Simulation summary

## CaAgI$_{3}$ [R$\bar{3}$, no. 148]
Meep, on r2SCAN with the gap of HSE06 results
wire-grid PER at 193 nm: 41.5 dB
transmission of the wire grid at 193 nm: 29 %

## TaIr2 [I41/amd], spin-orbit: if heavy
Ziman's formula (on r2SCAN's electron-phonon coupling, with PBEsol's spin-orbit correction) results
r2SCAN phonon-limited temperature coefficient of resistivity α at 300 K with any correction for spin-orbit coupling: 0.357 % per K

## GaAl$_{3}$N$_{4}$ [R3m, no. 160]
r²SCAN results
G: 126 GPa
E: 315 GPa

## Ti$_{6}$MnFe$_{14}$Si$_{7}$ [R$\bar{3}$, no. 148]
r²SCAN results
enthalpy of formation: -0.40 eV/atom

## Au2InGaTe4 [Pccm]
AMSET without the carriers' screening of phonons (r2SCAN's bands fitted to HSE06's, with spin-orbit coupling) results
Fröhlich scattering fraction for holes in the impurity-free crystal at 600 K: 83 %
best-to-worst-axis S²σ ratio at 600 K from AMSET, at the hole concentration that maximises the best-axis S²σ: 3.5
maximum p-type power factor along the best axis at 600 K from AMSET: 35.3 μW/(cm K²)
electrical conductivity σ computed with AMSET for 10¹⁹ cm⁻³ hole doping at 600 K: 13 S/cm
μ$_{p}$ from AMSET at 600 K and 10¹⁹ holes/cm³: 8 cm2/V·s

## Lu$_{3}$BiMo$_{2}$O$_{12}$ [C2, no. 5], (100) face
r2SCAN+U results
E$_{surf}$: 0.65 J m-2

## GeOF2 [Pna21]
HSE06+D3 results
remark: relaxed again to an a axis 9% shorter than its try's
highest zone-centre vibrational wavenumber from HSE06, excluding the LO shift: 1003 cm⁻¹
HSE06-calculated ratio of the strongest infrared line's strength to the summed strength of all lines: 34 %
band strength A of the most intense infrared absorption with the HSE06 hybrid functional: 409 km/mol per formula unit
volume-normalized sum of all IR mode intensities calculated with HSE06: 19.83 km/mol per Å³
HSE06 frequency of the most intense IR mode: 916 cm⁻¹

## ErNbRu$_{2}$ [Fm$\bar{3}$m, no. 225]
r2SCAN, with independent particles results
thin-film extinction coefficient (k) at λ = 365 nm: 3.29
film RI at 365 nm: 3.76